Relaxed structures from a DFT study of the ligand transfer O* + TiF4 → O-TiF3* + F*, which hands F to a top Sn atom (originally bonded to 5 O) on bare rutile SnO2(110)

They can include metastable forms and reference structures, such as a clean host or a free molecule. Learned potentials proposed many of the starting structures, and made any amorphous part.

A slab (F4O96Sn48Ti), relaxed in r2SCAN+rVV10 with the first 72 atoms held:
149
Lattice="11.7086 0 0 4.0184 10.9974 0 0 0 27.5" pbc="T T F"
O 7.163 0.916 6
O 9.784 2.749 6
O 12.405 4.582 6
O 3.318 6.415 6
O 5.939 8.248 6
O 8.56 10.081 6
Sn 5.852 0 7.164
Sn 8.473 1.833 7.164
Sn 11.095 3.666 7.164
Sn 13.716 5.498 7.164
Sn 4.628 7.331 7.164
Sn 7.25 9.164 7.164
O 9.682 0.104 7.285
O 4.644 1.728 7.286
O 12.303 1.937 7.285
O 7.265 3.561 7.286
O 3.216 3.77 7.285
O 9.886 5.394 7.286
O 5.837 5.603 7.285
O 12.507 7.226 7.286
O 8.458 7.436 7.285
O 3.42 9.059 7.286
O 11.079 9.269 7.285
O 6.041 10.892 7.286
Sn 11.706 0 7.57
Sn 2.619 1.833 7.57
Sn 5.24 3.666 7.57
Sn 7.861 5.498 7.57
Sn 10.482 7.331 7.57
Sn 13.104 9.164 7.57
O 7.163 0.916 8.616
O 9.784 2.749 8.616
O 12.405 4.582 8.616
O 3.318 6.415 8.616
O 5.939 8.248 8.616
O 8.56 10.08 8.616
O 11.706 0 9.556
O 2.619 1.833 9.556
O 5.24 3.666 9.556
O 7.861 5.499 9.556
O 10.482 7.332 9.556
O 13.103 9.165 9.556
Sn 7.163 0.916 10.634
Sn 9.784 2.749 10.634
Sn 12.405 4.582 10.634
Sn 3.317 6.415 10.634
Sn 5.939 8.248 10.634
Sn 8.56 10.081 10.634
O 9.226 0.756 10.745
O 5.099 1.077 10.744
O 11.847 2.589 10.745
O 7.72 2.91 10.744
O 2.76 4.421 10.745
O 10.341 4.743 10.744
O 5.381 6.254 10.745
O 12.962 6.576 10.744
O 8.002 8.087 10.745
O 3.875 8.409 10.744
O 10.623 9.92 10.745
O 6.496 10.242 10.744
Sn 1.308 0.916 10.898
Sn 3.929 2.749 10.898
Sn 6.551 4.582 10.898
Sn 9.172 6.415 10.898
Sn 11.793 8.248 10.898
Sn 14.414 10.081 10.898
O 11.706 0 12.166
O 2.619 1.833 12.166
O 5.24 3.666 12.166
O 7.861 5.498 12.166
O 10.482 7.331 12.166
O 13.104 9.164 12.166
O 7.187 0.913 12.722
O 9.82 2.735 12.744
O 12.407 4.542 12.744
O 3.314 6.389 12.721
O 5.941 8.252 12.72
O 8.556 10.081 12.72
Sn 8.489 1.84 14.017
Sn 13.704 5.487 14.015
Sn 4.628 7.317 13.975
Sn 7.256 9.156 13.994
Sn 9.884 10.993 13.975
O 4.693 1.668 14.091
O 7.306 3.507 14.118
Sn 11.098 3.659 14.084
O 9.924 5.339 14.143
O 12.544 7.17 14.118
O 8.42 7.49 14.148
O 3.459 8.991 14.088
O 9.643 0.145 14.166
Sn 2.646 1.834 14.201
O 12.285 1.963 14.217
O 3.191 3.82 14.167
O 5.798 5.652 14.153
O 11.046 9.322 14.153
O 6.082 10.835 14.171
Sn 15.715 10.972 14.2
Sn 5.257 3.656 14.255
Sn 7.868 5.491 14.257
Sn 10.488 7.322 14.257
Sn 13.107 9.146 14.254
O 7.121 0.938 15.33
O 3.313 6.459 15.329
O 5.93 8.249 15.33
O 8.562 10.089 15.332
O 9.741 2.755 15.381
O 12.415 4.624 15.378
O 2.788 1.767 16.226
O 4.021 10.813 16.22
O 5.298 3.592 16.278
O 7.848 5.5 16.273
O 10.486 7.343 16.273
O 13.151 9.088 16.277
O 11.87 2.557 17.204
Sn 1.343 0.863 17.326
Sn 7.137 0.933 17.315
Sn 3.313 6.442 17.313
Sn 5.961 8.21 17.313
Sn 8.588 10.045 17.315
O 9.167 0.745 17.445
Sn 9.82 2.704 17.437
O 2.792 4.472 17.443
Sn 12.434 4.537 17.431
O 10.397 4.662 17.545
O 5.331 6.292 17.578
O 7.971 8.131 17.616
O 10.606 9.983 17.577
O 6.538 10.182 17.58
O 5.082 0.998 17.712
Sn 3.924 2.776 17.721
O 7.758 2.821 17.667
Sn 6.562 4.554 17.729
Sn 9.206 6.367 17.719
O 13.034 6.511 17.658
Sn 11.818 8.229 17.729
O 3.954 8.394 17.703
Sn 14.392 10.095 17.718
O 11.721 0.308 18.792
O 2.317 1.92 18.806
O 5.21 3.664 18.907
O 7.849 5.507 18.882
O 10.473 7.357 18.879
O 13.118 9.193 18.907
F 10.341 2.423 19.393
F 12.531 3.97 19.38
Ti 12.313 1.932 19.929
F 1.39 0.722 20.934
F 11.817 2.727 21.406

A slab (F4O96Sn48Ti), relaxed in r2SCAN+rVV10 with the first 72 atoms held:
149
Lattice="11.7086 0 0 4.0184 10.9974 0 0 0 27.5" pbc="T T F"
O 7.163 0.916 6
O 9.784 2.749 6
O 12.405 4.582 6
O 3.318 6.415 6
O 5.939 8.248 6
O 8.56 10.081 6
Sn 5.852 0 7.164
Sn 8.473 1.833 7.164
Sn 11.095 3.666 7.164
Sn 13.716 5.498 7.164
Sn 4.628 7.331 7.164
Sn 7.25 9.164 7.164
O 9.682 0.104 7.285
O 4.644 1.728 7.286
O 12.303 1.937 7.285
O 7.265 3.561 7.286
O 3.216 3.77 7.285
O 9.886 5.394 7.286
O 5.837 5.603 7.285
O 12.507 7.226 7.286
O 8.458 7.436 7.285
O 3.42 9.059 7.286
O 11.079 9.269 7.285
O 6.041 10.892 7.286
Sn 11.706 0 7.57
Sn 2.619 1.833 7.57
Sn 5.24 3.666 7.57
Sn 7.861 5.498 7.57
Sn 10.482 7.331 7.57
Sn 13.104 9.164 7.57
O 7.163 0.916 8.616
O 9.784 2.749 8.616
O 12.405 4.582 8.616
O 3.318 6.415 8.616
O 5.939 8.248 8.616
O 8.56 10.08 8.616
O 11.706 0 9.556
O 2.619 1.833 9.556
O 5.24 3.666 9.556
O 7.861 5.499 9.556
O 10.482 7.332 9.556
O 13.103 9.165 9.556
Sn 7.163 0.916 10.634
Sn 9.784 2.749 10.634
Sn 12.405 4.582 10.634
Sn 3.317 6.415 10.634
Sn 5.939 8.248 10.634
Sn 8.56 10.081 10.634
O 9.226 0.756 10.745
O 5.099 1.077 10.744
O 11.847 2.589 10.745
O 7.72 2.91 10.744
O 2.76 4.421 10.745
O 10.341 4.743 10.744
O 5.381 6.254 10.745
O 12.962 6.576 10.744
O 8.002 8.087 10.745
O 3.875 8.409 10.744
O 10.623 9.92 10.745
O 6.496 10.242 10.744
Sn 1.308 0.916 10.898
Sn 3.929 2.749 10.898
Sn 6.551 4.582 10.898
Sn 9.172 6.415 10.898
Sn 11.793 8.248 10.898
Sn 14.414 10.081 10.898
O 11.706 0 12.166
O 2.619 1.833 12.166
O 5.24 3.666 12.166
O 7.861 5.498 12.166
O 10.482 7.331 12.166
O 13.104 9.164 12.166
O 7.186 0.905 12.713
O 9.819 2.744 12.734
O 12.408 4.556 12.746
O 3.302 6.404 12.731
O 5.934 8.251 12.72
O 8.552 10.081 12.718
Sn 8.484 1.84 13.99
Sn 13.702 5.486 14.036
Sn 4.623 7.318 13.981
Sn 7.25 9.156 13.991
Sn 9.878 10.994 13.973
O 4.698 1.67 14.085
O 7.302 3.507 14.122
Sn 11.108 3.67 14.072
O 3.19 3.827 14.141
O 9.926 5.344 14.148
O 5.796 5.656 14.144
O 12.542 7.171 14.134
O 8.417 7.492 14.141
O 3.46 9.001 14.128
O 11.044 9.324 14.143
O 9.65 0.149 14.179
Sn 2.641 1.836 14.196
O 12.274 1.965 14.205
Sn 13.103 9.15 14.249
O 6.073 10.83 14.164
Sn 4.011 10.98 14.225
Sn 5.249 3.661 14.252
Sn 7.865 5.493 14.251
Sn 10.484 7.328 14.258
O 7.142 0.919 15.312
O 9.743 2.759 15.34
O 5.928 8.247 15.332
O 8.557 10.086 15.329
O 12.429 4.6 15.405
O 3.314 6.454 15.35
O 2.765 1.792 16.185
O 5.259 3.64 16.271
O 7.842 5.515 16.265
O 10.476 7.369 16.274
O 13.142 9.096 16.275
O 4.041 10.863 16.291
Sn 7.153 0.912 17.296
O 11.825 2.55 17.273
Sn 3.298 6.442 17.337
Sn 5.956 8.217 17.312
Sn 8.58 10.057 17.312
Sn 1.388 0.918 17.407
Sn 9.765 2.765 17.358
O 9.186 0.768 17.459
O 2.769 4.479 17.545
Sn 12.427 4.51 17.486
O 10.4 4.699 17.485
O 7.726 2.828 17.563
O 5.32 6.308 17.599
O 7.969 8.139 17.617
O 10.606 9.969 17.583
O 6.524 10.175 17.593
O 5.119 0.999 17.65
Sn 3.946 2.767 17.732
Sn 6.557 4.569 17.716
Sn 9.203 6.388 17.71
O 13.015 6.506 17.689
Sn 11.809 8.229 17.738
O 3.943 8.409 17.714
Sn 14.38 10.096 17.689
O 2.484 1.857 18.762
O 11.723 0.371 18.923
O 5.247 3.665 18.902
O 7.865 5.497 18.868
O 10.478 7.342 18.892
O 13.12 9.208 18.902
F 10.043 2.633 19.358
F 12.295 3.817 19.495
Ti 11.797 1.893 20.049
F 1.42 1.888 21.178
F 10.71 1.348 21.298

A slab (F4O96Sn48Ti), relaxed in r2SCAN+rVV10 with the first 72 atoms held:
149
Lattice="11.7086 0 0 4.0184 10.9974 0 0 0 27.5" pbc="T T F"
O 7.163 0.916 6
O 9.784 2.749 6
O 12.405 4.582 6
O 3.318 6.415 6
O 5.939 8.248 6
O 8.56 10.081 6
Sn 5.852 0 7.164
Sn 8.473 1.833 7.164
Sn 11.095 3.666 7.164
Sn 13.716 5.498 7.164
Sn 4.628 7.331 7.164
Sn 7.25 9.164 7.164
O 9.682 0.104 7.285
O 4.644 1.728 7.286
O 12.303 1.937 7.285
O 7.265 3.561 7.286
O 3.216 3.77 7.285
O 9.886 5.394 7.286
O 5.837 5.603 7.285
O 12.507 7.226 7.286
O 8.458 7.436 7.285
O 3.42 9.059 7.286
O 11.079 9.269 7.285
O 6.041 10.892 7.286
Sn 11.706 0 7.57
Sn 2.619 1.833 7.57
Sn 5.24 3.666 7.57
Sn 7.861 5.498 7.57
Sn 10.482 7.331 7.57
Sn 13.104 9.164 7.57
O 7.163 0.916 8.616
O 9.784 2.749 8.616
O 12.405 4.582 8.616
O 3.318 6.415 8.616
O 5.939 8.248 8.616
O 8.56 10.08 8.616
O 11.706 0 9.556
O 2.619 1.833 9.556
O 5.24 3.666 9.556
O 7.861 5.499 9.556
O 10.482 7.332 9.556
O 13.103 9.165 9.556
Sn 7.163 0.916 10.634
Sn 9.784 2.749 10.634
Sn 12.405 4.582 10.634
Sn 3.317 6.415 10.634
Sn 5.939 8.248 10.634
Sn 8.56 10.081 10.634
O 9.226 0.756 10.745
O 5.099 1.077 10.744
O 11.847 2.589 10.745
O 7.72 2.91 10.744
O 2.76 4.421 10.745
O 10.341 4.743 10.744
O 5.381 6.254 10.745
O 12.962 6.576 10.744
O 8.002 8.087 10.745
O 3.875 8.409 10.744
O 10.623 9.92 10.745
O 6.496 10.242 10.744
Sn 1.308 0.916 10.898
Sn 3.929 2.749 10.898
Sn 6.551 4.582 10.898
Sn 9.172 6.415 10.898
Sn 11.793 8.248 10.898
Sn 14.414 10.081 10.898
O 11.706 0 12.166
O 2.619 1.833 12.166
O 5.24 3.666 12.166
O 7.861 5.498 12.166
O 10.482 7.331 12.166
O 13.104 9.164 12.166
O 7.141 0.923 12.717
O 9.816 2.757 12.723
O 12.413 4.571 12.747
O 3.299 6.387 12.723
O 5.94 8.271 12.717
O 8.549 10.096 12.731
Sn 8.478 1.837 13.958
Sn 4.622 7.328 13.958
Sn 7.255 9.167 14.011
Sn 9.866 10.993 14.011
O 9.636 0.157 14.11
O 7.311 3.51 14.115
Sn 11.109 3.68 14.053
Sn 13.697 5.49 14.053
O 5.803 5.664 14.11
O 8.417 7.495 14.134
O 3.452 8.999 14.115
O 11.038 9.328 14.134
O 4.673 1.676 14.178
Sn 2.617 1.835 14.24
O 12.274 1.984 14.183
Sn 5.254 3.676 14.214
O 3.182 3.813 14.183
O 9.921 5.344 14.152
O 12.542 7.177 14.152
O 6.08 10.847 14.178
Sn 15.71 10.988 14.214
Sn 7.863 5.503 14.252
Sn 10.481 7.334 14.256
Sn 13.099 9.164 14.252
O 7.173 0.925 15.318
O 9.763 2.727 15.317
O 3.345 6.427 15.317
O 5.927 8.24 15.318
O 12.404 4.583 15.42
O 8.563 10.076 15.369
O 5.316 3.695 16.218
O 15.671 10.936 16.219
O 2.624 1.825 16.32
O 7.838 5.519 16.271
O 10.459 7.365 16.269
O 13.092 9.193 16.271
Sn 7.168 0.921 17.299
Sn 9.785 2.742 17.301
Sn 3.324 6.412 17.3
Sn 5.933 8.245 17.299
Sn 8.572 10.063 17.386
Sn 1.22 0.874 17.538
O 5.123 1.057 17.537
O 11.809 2.58 17.472
Sn 4 2.818 17.537
O 2.781 4.455 17.472
Sn 12.398 4.592 17.516
O 10.33 4.663 17.513
O 13.041 6.559 17.513
O 6.507 10.212 17.535
O 9.192 0.808 17.612
O 7.754 2.851 17.601
O 5.344 6.305 17.612
O 7.937 8.139 17.615
O 3.919 8.357 17.601
O 10.598 9.999 17.615
Sn 6.576 4.596 17.738
Sn 9.178 6.403 17.714
Sn 11.802 8.238 17.714
Sn 14.392 10.061 17.736
O 5.23 3.624 18.847
O 4.059 10.992 18.847
O 2.708 1.706 18.937
O 7.867 5.509 18.905
O 10.481 7.334 18.871
O 13.093 9.163 18.904
F 12.493 4.457 19.432
F 8.339 10.394 19.596
Ti 3.348 0.798 20.333
F 2.069 0.133 21.298
F 4.42 1.774 21.285

A slab (F4O96Sn48Ti), relaxed in r2SCAN+rVV10 with the first 72 atoms held:
149
Lattice="11.7086 0 0 4.0184 10.9974 0 0 0 27.5" pbc="T T F"
O 7.163 0.916 6
O 9.784 2.749 6
O 12.405 4.582 6
O 3.318 6.415 6
O 5.939 8.248 6
O 8.56 10.081 6
Sn 5.852 0 7.164
Sn 8.473 1.833 7.164
Sn 11.095 3.666 7.164
Sn 13.716 5.498 7.164
Sn 4.628 7.331 7.164
Sn 7.25 9.164 7.164
O 9.682 0.104 7.285
O 4.644 1.728 7.286
O 12.303 1.937 7.285
O 7.265 3.561 7.286
O 3.216 3.77 7.285
O 9.886 5.394 7.286
O 5.837 5.603 7.285
O 12.507 7.226 7.286
O 8.458 7.436 7.285
O 3.42 9.059 7.286
O 11.079 9.269 7.285
O 6.041 10.892 7.286
Sn 11.706 0 7.57
Sn 2.619 1.833 7.57
Sn 5.24 3.666 7.57
Sn 7.861 5.498 7.57
Sn 10.482 7.331 7.57
Sn 13.104 9.164 7.57
O 7.163 0.916 8.616
O 9.784 2.749 8.616
O 12.405 4.582 8.616
O 3.318 6.415 8.616
O 5.939 8.248 8.616
O 8.56 10.08 8.616
O 11.706 0 9.556
O 2.619 1.833 9.556
O 5.24 3.666 9.556
O 7.861 5.499 9.556
O 10.482 7.332 9.556
O 13.103 9.165 9.556
Sn 7.163 0.916 10.634
Sn 9.784 2.749 10.634
Sn 12.405 4.582 10.634
Sn 3.317 6.415 10.634
Sn 5.939 8.248 10.634
Sn 8.56 10.081 10.634
O 9.226 0.756 10.745
O 5.099 1.077 10.744
O 11.847 2.589 10.745
O 7.72 2.91 10.744
O 2.76 4.421 10.745
O 10.341 4.743 10.744
O 5.381 6.254 10.745
O 12.962 6.576 10.744
O 8.002 8.087 10.745
O 3.875 8.409 10.744
O 10.623 9.92 10.745
O 6.496 10.242 10.744
Sn 1.308 0.916 10.898
Sn 3.929 2.749 10.898
Sn 6.551 4.582 10.898
Sn 9.172 6.415 10.898
Sn 11.793 8.248 10.898
Sn 14.414 10.081 10.898
O 11.706 0 12.166
O 2.619 1.833 12.166
O 5.24 3.666 12.166
O 7.861 5.498 12.166
O 10.482 7.331 12.166
O 13.104 9.164 12.166
O 7.183 0.907 12.716
O 9.818 2.749 12.734
O 12.406 4.56 12.75
O 3.292 6.409 12.726
O 5.933 8.257 12.716
O 8.551 10.087 12.719
Sn 5.856 0 13.981
Sn 8.487 1.841 13.985
Sn 13.698 5.484 14.047
Sn 4.622 7.322 13.968
Sn 7.25 9.161 13.988
O 4.694 1.672 14.106
O 7.306 3.507 14.126
Sn 11.106 3.674 14.075
O 3.19 3.825 14.144
O 5.796 5.659 14.132
O 12.538 7.17 14.133
O 8.415 7.494 14.135
O 11.035 9.324 14.127
O 9.655 0.152 14.175
Sn 2.635 1.838 14.214
O 12.271 1.971 14.199
O 9.919 5.343 14.152
Sn 7.86 5.497 14.25
O 3.46 9.01 14.151
Sn 13.095 9.153 14.219
O 6.073 10.833 14.16
Sn 4.017 10.99 14.235
Sn 5.249 3.664 14.252
Sn 10.48 7.327 14.257
O 7.158 0.914 15.318
O 9.755 2.735 15.345
O 3.33 6.452 15.326
O 5.931 8.25 15.322
O 8.551 10.09 15.334
O 12.417 4.587 15.418
O 2.721 1.799 16.214
O 13.077 9.132 16.229
O 5.281 3.638 16.27
O 7.824 5.527 16.265
O 10.459 7.368 16.271
O 4.048 10.918 16.318
Sn 7.159 0.906 17.299
Sn 3.316 6.421 17.31
Sn 5.956 8.226 17.299
Sn 8.56 10.083 17.319
O 11.804 2.556 17.412
Sn 9.773 2.763 17.358
O 9.199 0.771 17.529
Sn 1.377 0.966 17.523
O 2.787 4.481 17.475
Sn 12.417 4.566 17.517
O 10.35 4.683 17.464
O 5.132 1.016 17.627
O 7.745 2.824 17.603
O 5.334 6.317 17.607
O 13.034 6.563 17.553
O 7.965 8.156 17.615
O 3.934 8.396 17.648
O 10.591 9.97 17.598
Sn 14.351 10.031 17.575
O 6.497 10.187 17.626
Sn 3.948 2.782 17.73
Sn 6.559 4.574 17.718
Sn 9.186 6.387 17.708
Sn 11.786 8.219 17.733
O 2.579 1.823 18.824
O 5.256 3.67 18.904
O 7.859 5.502 18.878
O 10.469 7.327 18.89
O 13.116 9.206 18.86
O 11.622 0.164 18.959
F 12.394 4.408 19.436
F 10.005 2.513 19.554
Ti 11.055 1.189 20.318
F 9.971 0.242 21.287
F 0.661 1.72 21.311

A slab (F4O96Sn48Ti), relaxed in r2SCAN+rVV10 with the first 72 atoms held:
149
Lattice="11.7086 0 0 4.0184 10.9974 0 0 0 27.5" pbc="T T F"
O 7.163 0.916 6
O 9.784 2.749 6
O 12.405 4.582 6
O 3.318 6.415 6
O 5.939 8.248 6
O 8.56 10.081 6
Sn 5.852 0 7.164
Sn 8.473 1.833 7.164
Sn 11.095 3.666 7.164
Sn 13.716 5.498 7.164
Sn 4.628 7.331 7.164
Sn 7.25 9.164 7.164
O 9.682 0.104 7.285
O 4.644 1.728 7.286
O 12.303 1.937 7.285
O 7.265 3.561 7.286
O 3.216 3.77 7.285
O 9.886 5.394 7.286
O 5.837 5.603 7.285
O 12.507 7.226 7.286
O 8.458 7.436 7.285
O 3.42 9.059 7.286
O 11.079 9.269 7.285
O 6.041 10.892 7.286
Sn 11.706 0 7.57
Sn 2.619 1.833 7.57
Sn 5.24 3.666 7.57
Sn 7.861 5.498 7.57
Sn 10.482 7.331 7.57
Sn 13.104 9.164 7.57
O 7.163 0.916 8.616
O 9.784 2.749 8.616
O 12.405 4.582 8.616
O 3.318 6.415 8.616
O 5.939 8.248 8.616
O 8.56 10.08 8.616
O 11.706 0 9.556
O 2.619 1.833 9.556
O 5.24 3.666 9.556
O 7.861 5.499 9.556
O 10.482 7.332 9.556
O 13.103 9.165 9.556
Sn 7.163 0.916 10.634
Sn 9.784 2.749 10.634
Sn 12.405 4.582 10.634
Sn 3.317 6.415 10.634
Sn 5.939 8.248 10.634
Sn 8.56 10.081 10.634
O 9.226 0.756 10.745
O 5.099 1.077 10.744
O 11.847 2.589 10.745
O 7.72 2.91 10.744
O 2.76 4.421 10.745
O 10.341 4.743 10.744
O 5.381 6.254 10.745
O 12.962 6.576 10.744
O 8.002 8.087 10.745
O 3.875 8.409 10.744
O 10.623 9.92 10.745
O 6.496 10.242 10.744
Sn 1.308 0.916 10.898
Sn 3.929 2.749 10.898
Sn 6.551 4.582 10.898
Sn 9.172 6.415 10.898
Sn 11.793 8.248 10.898
Sn 14.414 10.081 10.898
O 11.706 0 12.166
O 2.619 1.833 12.166
O 5.24 3.666 12.166
O 7.861 5.498 12.166
O 10.482 7.331 12.166
O 13.104 9.164 12.166
O 7.159 0.915 12.718
O 9.789 2.779 12.724
O 12.393 4.599 12.739
O 3.288 6.421 12.723
O 5.941 8.251 12.717
O 8.56 10.081 12.721
Sn 5.848 0.007 13.99
Sn 8.475 1.839 13.974
Sn 11.104 3.677 14.035
Sn 13.701 5.494 14.035
Sn 4.622 7.332 13.973
Sn 7.244 9.17 13.99
O 9.644 0.166 14.105
O 4.682 1.675 14.147
O 12.265 1.994 14.137
O 7.298 3.505 14.143
O 3.175 3.825 14.136
O 5.792 5.66 14.105
O 8.42 7.498 14.144
O 3.46 9.009 14.143
O 11.034 9.326 14.143
O 6.078 10.838 14.147
O 9.918 5.354 14.184
Sn 7.847 5.5 14.226
O 12.533 7.183 14.184
Sn 10.476 7.34 14.24
Sn 13.107 9.179 14.227
Sn 11.703 0.008 14.253
Sn 2.615 1.839 14.254
Sn 5.233 3.672 14.253
O 7.169 0.904 15.332
O 9.775 2.717 15.32
O 3.351 6.411 15.319
O 5.948 8.237 15.331
O 8.562 10.078 15.333
O 12.413 4.57 15.392
O 7.776 5.536 16.234
O 13.096 9.259 16.235
O 11.692 0.016 16.272
O 2.622 1.828 16.271
O 5.23 3.684 16.272
O 10.432 7.403 16.295
Sn 7.161 0.912 17.318
Sn 9.772 2.751 17.305
Sn 3.32 6.426 17.303
Sn 5.943 8.249 17.317
Sn 8.542 10.107 17.315
O 10.306 4.706 17.395
O 13.009 6.597 17.39
Sn 12.383 4.614 17.454
O 9.173 0.813 17.635
O 5.143 1.03 17.595
O 11.771 2.648 17.598
O 7.745 2.861 17.573
O 2.731 4.513 17.596
O 5.346 6.325 17.633
Sn 9.123 6.382 17.589
O 7.993 8.151 17.637
Sn 11.84 8.281 17.592
O 3.912 8.368 17.57
O 10.567 9.951 17.639
O 6.525 10.184 17.594
Sn 1.288 0.942 17.721
Sn 3.911 2.776 17.721
Sn 6.533 4.58 17.735
Sn 14.422 10.096 17.734
O 2.62 1.831 18.878
O 5.241 3.653 18.896
O 7.888 5.513 18.855
O 10.6 7.161 18.872
O 13.082 9.142 18.856
O 4.028 10.988 18.896
F 12.157 4.955 19.412
Ti 11.08 6.439 20.568
F 10.225 5.005 21.108
F 12.698 6.767 21.159
F 10.202 7.642 21.5

A slab (F4O96Sn48Ti), relaxed in r2SCAN+rVV10 with the first 72 atoms held:
149
Lattice="11.7086 0 0 4.0184 10.9974 0 0 0 27.5" pbc="T T F"
O 7.163 0.916 6
O 9.784 2.749 6
O 12.405 4.582 6
O 3.318 6.415 6
O 5.939 8.248 6
O 8.56 10.081 6
Sn 5.852 0 7.164
Sn 8.473 1.833 7.164
Sn 11.095 3.666 7.164
Sn 13.716 5.498 7.164
Sn 4.628 7.331 7.164
Sn 7.25 9.164 7.164
O 9.682 0.104 7.285
O 4.644 1.728 7.286
O 12.303 1.937 7.285
O 7.265 3.561 7.286
O 3.216 3.77 7.285
O 9.886 5.394 7.286
O 5.837 5.603 7.285
O 12.507 7.226 7.286
O 8.458 7.436 7.285
O 3.42 9.059 7.286
O 11.079 9.269 7.285
O 6.041 10.892 7.286
Sn 11.706 0 7.57
Sn 2.619 1.833 7.57
Sn 5.24 3.666 7.57
Sn 7.861 5.498 7.57
Sn 10.482 7.331 7.57
Sn 13.104 9.164 7.57
O 7.163 0.916 8.616
O 9.784 2.749 8.616
O 12.405 4.582 8.616
O 3.318 6.415 8.616
O 5.939 8.248 8.616
O 8.56 10.08 8.616
O 11.706 0 9.556
O 2.619 1.833 9.556
O 5.24 3.666 9.556
O 7.861 5.499 9.556
O 10.482 7.332 9.556
O 13.103 9.165 9.556
Sn 7.163 0.916 10.634
Sn 9.784 2.749 10.634
Sn 12.405 4.582 10.634
Sn 3.317 6.415 10.634
Sn 5.939 8.248 10.634
Sn 8.56 10.081 10.634
O 9.226 0.756 10.745
O 5.099 1.077 10.744
O 11.847 2.589 10.745
O 7.72 2.91 10.744
O 2.76 4.421 10.745
O 10.341 4.743 10.744
O 5.381 6.254 10.745
O 12.962 6.576 10.744
O 8.002 8.087 10.745
O 3.875 8.409 10.744
O 10.623 9.92 10.745
O 6.496 10.242 10.744
Sn 1.308 0.916 10.898
Sn 3.929 2.749 10.898
Sn 6.551 4.582 10.898
Sn 9.172 6.415 10.898
Sn 11.793 8.248 10.898
Sn 14.414 10.081 10.898
O 11.706 0 12.166
O 2.619 1.833 12.166
O 5.24 3.666 12.166
O 7.861 5.498 12.166
O 10.482 7.331 12.166
O 13.104 9.164 12.166
O 7.188 0.912 12.722
O 9.82 2.734 12.744
O 12.406 4.542 12.744
O 3.314 6.389 12.721
O 5.941 8.252 12.72
O 8.555 10.08 12.72
Sn 8.489 1.84 14.017
Sn 13.704 5.487 14.015
Sn 4.628 7.318 13.975
Sn 7.256 9.156 13.994
Sn 9.884 10.993 13.975
O 4.693 1.668 14.09
O 7.306 3.507 14.118
Sn 11.098 3.659 14.084
O 9.924 5.339 14.143
O 12.544 7.17 14.118
O 8.42 7.49 14.148
O 3.459 8.991 14.088
O 9.643 0.145 14.166
Sn 2.646 1.834 14.201
O 12.285 1.963 14.218
O 3.191 3.82 14.167
O 5.798 5.653 14.153
O 11.046 9.322 14.153
O 6.082 10.835 14.17
Sn 15.715 10.972 14.2
Sn 5.257 3.656 14.255
Sn 7.868 5.491 14.257
Sn 10.488 7.322 14.257
Sn 13.107 9.146 14.254
O 7.121 0.937 15.33
O 3.313 6.459 15.329
O 5.93 8.248 15.331
O 8.562 10.089 15.332
O 9.741 2.754 15.38
O 12.415 4.624 15.378
O 2.788 1.767 16.226
O 4.021 10.814 16.221
O 5.298 3.592 16.278
O 7.848 5.5 16.273
O 10.486 7.344 16.273
O 13.151 9.088 16.277
O 11.87 2.557 17.205
Sn 1.343 0.863 17.326
Sn 7.137 0.932 17.314
Sn 3.313 6.443 17.313
Sn 5.962 8.21 17.313
Sn 8.588 10.045 17.315
O 9.167 0.745 17.444
Sn 9.819 2.704 17.436
O 2.792 4.472 17.443
Sn 12.434 4.536 17.432
O 10.397 4.662 17.545
O 5.331 6.292 17.578
O 7.971 8.131 17.616
O 10.606 9.982 17.577
O 6.538 10.182 17.58
O 5.082 0.998 17.71
Sn 3.924 2.776 17.72
O 7.758 2.821 17.665
Sn 6.562 4.554 17.729
Sn 9.206 6.366 17.719
O 13.034 6.511 17.659
Sn 11.817 8.229 17.729
O 3.954 8.395 17.704
Sn 14.392 10.095 17.719
O 11.722 0.308 18.794
O 2.318 1.921 18.805
O 5.21 3.665 18.907
O 7.848 5.508 18.881
O 10.474 7.354 18.879
O 13.117 9.192 18.907
F 10.338 2.424 19.392
F 12.531 3.968 19.381
Ti 12.312 1.933 19.929
F 1.399 0.727 20.933
F 11.807 2.723 21.405
